r2SCAN gives tetragonal TiTaVO6 in P-421m, No. 113 a lowest zone-center optical phonon frequency of 38 cm-1.
r2SCAN+rVV10 gives hexagonal MgTe in P6422, No. 181 a lowest zone-center optical phonon frequency of 25 cm-1, a highest Γ-point phonon frequency including LO–TO splitting of 302 cm-1 and an average frequency ω_avg of the polar lattice vibrations of 53 cm-1.
r2SCAN+rVV10 predicts that Ge3TeSe2 in C2/m has a lowest zone-center optical phonon frequency of 62 cm-1 and a maximum zone-center phonon frequency without the nonanalytic correction of 243 cm-1.
r2SCAN+U gives Fe2WO6 in P42/mnm a lowest zone-center optical phonon frequency of 44 cm-1.